Computed values

With DFT (PBEsol), we obtain for Sn at the Ge position in Al4NiGdGe2 (R-3m, no. 166) (1-in-8 replacement) a cell parameter a of 4.086 angstrom, a c of 30.93 angstrom, a mean dopant-site bond length (CN = 7) of 2.838 angstrom and a ΔV/V (per-atom volumes) of 1.651 %.

With r2SCAN+rVV10, we obtain for the (010) surface of NaMn3O6 (C2/m) (16.9 Å film) (remark: doubtful: it includes the strain energy of another functional's geometry) a surface energy of 1.12 J m⁻².

Calculations on Nb at the W position in D019 Co3W (1-in-6 replacement) with r2SCAN meta-GGA yield a substitution energy of -0.58 eV.

Calculations on Sn at the Ga position (site 3 of 3) in Ga4Pt3IrSr2 (C222, no. 21) (1-in-12 replacement) with PET-MAD-S 1.6 (machine-learned potential) yield a substitution energy of 0.48 eV.